First-principles data

Within HSEsol, Ta2Ir2AlSb in I-42d (remark: doubtful) is found to have a mean electron effective mass of 0.30 m_e.
Within DFT (LDA), LiBaAlF6 in P312, trigonal is found to have a mean electron effective mass of 0.58 m_e.
Within MS0, CsHg2GaSe4 in I222, orthorhombic is found to have a mean electron effective mass of 0.29 m_e.
Within HSEsol, a freestanding sheet of InSiS3 is found to have a mean electron effective mass of 0.27 m_e.
Within vdW-DF-cx, YAlNb2O8 in C2, monoclinic (remark: doubtful) is found to have a mean electron effective mass of 2.61 m_e.
Within mBJ, Cd2MgZnO4 in P1 is found to have a mean electron effective mass of 0.35 m_e.
Within r2SCAN+D3(BJ), ordered MoS0.5SeTe0.5 in Cm, monoclinic is found to have a mean electron effective mass of 0.65 m_e.
ordered Rb0.5K1.5TeBr4I2 in Pm, monoclinic was studied in DFT-PBEsol, where its mean electron effective mass equals 0.49 m_e.